Calculated properties

With rev-vdW-DF2, we obtain for a Sr substitutional on Ca in cubic perovskite CaSnO3 in Pm-3m, cubic (1/8 substitution) (remark: doubtful: it includes the strain energy of another functional's geometry) a substitution energy of -0.6 eV.
Calculations on a Cl substitutional on Se (next to 3 Sn) in SnPtSe4 in P-3m1, trigonal (1/16 substitution) with PBE+D3(BJ) yield a substitution energy of -0.6 eV.
Calculations on Ba substituting for La in La2Mg17 in R-3m (1 in 4) with DFT (PBEsol) yield a substitution energy of 0.0 eV.
With MS2, we obtain for Se substituting for S in Zr2CS MAX phase in P63/mmc (1 in 8) (remark: doubtful: it includes the strain energy of another functional's geometry) a substitution energy of 0.7 eV.
Calculations on a Ni substitutional on Ga (site 3 of 3) in InGa5N6 in R3, rhombohedral (1/10 substitution) with MACE-MPA-0 (machine-learned potential) yield a substitution energy of 3.4 eV.
With DFT (PBEsol), we obtain for a substitutional P dopant in Ge in P-3m1, trigonal (doped at 1 in 36, biaxially strained by -2% in the (0001) plane) (remark: doubtful: it includes the strain energy of another functional's geometry) a substitution energy of 0.3 eV.
With PET-MAD-S 1.6 (machine-learned potential), we obtain for a Te substitutional on P in Ga3NPAs in P3m1, trigonal (1/4 substitution) a substitution energy of 1.0 eV.
Calculations on a Sb substitutional on Se (next to 3 Nb) in NbWS2Se2 in P3m1, trigonal (1/8 substitution) with PBE+D3(BJ) yield a substitution energy of 1.4 eV.
Calculations on a Cl substitutional on Se in 2H-WSe2 in P6_3/mmc, hexagonal (1/16 substitution) with DFT (PBE) (remark: doubtful: it includes the strain energy of another functional's geometry) yield a substitution energy of 0.9 eV.
With PET-OMat-S+D3(BJ) (machine-learned potential), we obtain for a Re substitutional on Mo (site 3 of 4) in ordered MoS1.75Se0.25 in P3m1, trigonal (1/16 substitution) a substitution energy of 1.1 eV.
With DFT (LDA), we obtain for Cd substituting for In in alpha′-Ag3In in Pm-3m (1 in 8) (remark: doubtful: it includes the strain energy of another functional's geometry) a substitution energy of -0.1 eV.
Calculations on In substituting for Cd in a sheet of CdBr2 (1 in 12) with PET-OMat-S (machine-learned potential) yield a substitution energy of 0.7 eV.
Calculations on a Sb substitutional on Se in ordered Mg0.5Hg0.5Se0.5Te0.5 in R3m, rhombohedral (1/7 substitution) with DFT (PBEsol) yield a substitution energy of 2.2 eV.
Calculations on a Ge substitutional on In (next to 1 As and 3 P) in ordered In0.6Al0.4P0.4As0.6 in Cm, monoclinic (1/9 substitution) with DFT (PBE) yield a substitution energy of 1.1 eV.
With vdW-DF-cx, we obtain for an O substitutional on N (next to 5 Sc) in ordered Sc0.75Ga0.25N in Pm, monoclinic (1/16 substitution) (remark: doubtful: it includes the strain energy of another functional's geometry) a substitution energy of -2.1 eV.
With PBE+D3, we obtain for a Pb substitutional on Ga in GaAlO3 in R-3, rhombohedral (1/8 substitution) (remark: doubtful: it includes the strain energy of another functional's geometry) a substitution energy of 4.6 eV.
Calculations on Mn substituting for Fe in FeAs2 in Pnnm (1 in 8) with DFT (LDA) (remark: doubtful: it includes the strain energy of another functional's geometry) yield a substitution energy of 0.6 eV.
With r²SCAN+rVV10, we obtain for a Sb substitutional on Se (site 3 of 6) in ordered W0.5Mo0.5Te0.5Se1.5 in P1, triclinic (1/12 substitution) a substitution energy of 2.1 eV.
With PET-OMat-S (machine-learned potential), we obtain for a Zr substitutional on In (site 1 of 3) in ordered In0.6Ga0.4N in Cm, monoclinic (1/9 substitution) a substitution energy of -3.2 eV.
With PET-OMat-S (machine-learned potential), we obtain for an As substitutional on Se (next to 3 Ge) in GeSb2Se4 in R3m, rhombohedral (1/16 substitution) (remark: doubtful: it includes the strain energy of another functional's geometry) a substitution energy of 1.0 eV.
With PW91, we obtain for an Al substitutional on Sn in NaSnP in P6_3mc, hexagonal (1/8 substitution) (remark: doubtful: it includes the strain energy of another functional's geometry) a substitution energy of 0.1 eV.
Calculations on a Sb substitutional on Sn in 2H-SnS2 in P-3m1, trigonal (1/9 substitution) with SevenNet-0+D3(BJ) (machine-learned potential) yield a substitution energy of 0.8 eV.
With LAK, we obtain for a Si substitutional on N in H4NF phase I (1/6 substitution) (remark: doubtful: it includes the strain energy of another functional's geometry) a substitution energy of 6.6 eV.
Calculations on Cl substituting for S (site 3 of 4) in WMo3S4Te4 in P3m1 (1 in 16) with r²SCAN+rVV10 yield a substitution energy of 0.8 eV.
Calculations on an In substitutional on Sn (site 1 of 2) in SnGeSiN4 in Pm, monoclinic (1/4 substitution) with MACE-MPA-0 (machine-learned potential) yield a substitution energy of 0.9 eV.
Calculations on a P substitutional on C in NbMo2CN2 in P-6m2, hexagonal (1/4 substitution) with DFT (PBEsol) yield a substitution energy of 1.0 eV.
With PBE+D4, we obtain for a Cs substitutional on K in ordered KMg0.5Zn0.5F3 in I4/mmm, tetragonal (1/6 substitution) a substitution energy of 0.5 eV.
Calculations on an I substitutional on Se (site 1 of 3) in ordered GaTe0.25Se0.75 in P3m1, trigonal (doped at 1 in 12, biaxially strained by +2.4% in the (0001) plane) with r²SCAN+rVV10 (remark: doubtful: it includes the strain energy of another functional's geometry) yield a substitution energy of 1.2 eV.
With SevenNet-0 (machine-learned potential), we obtain for a Zn substitutional on Ga in Ga2AlSb3 in I-4m2, tetragonal (doped at 1 in 10, biaxially strained by -1% in the (001) plane) a substitution energy of 0.0 eV.
With SevenNet-l3i5+D3(BJ) (machine-learned potential), we obtain for a Ti substitutional on Sn in SnPtS3Se in Pm, monoclinic (1/4 substitution) a substitution energy of -2.5 eV.
Calculations on a S substitutional on N (site 2 of 2) in Ti4CN3 in P4/mmm, tetragonal (1/12 substitution) with optB88-vdW (remark: doubtful: it includes the strain energy of another functional's geometry) yield a substitution energy of 2.5 eV.
Calculations on an I substitutional on Se (site 3 of 3) in ordered SnS1.25Se0.75 in Pm, monoclinic (1/6 substitution) with SCAN (remark: doubtful: it includes the strain energy of another functional's geometry) yield a substitution energy of 0.3 eV.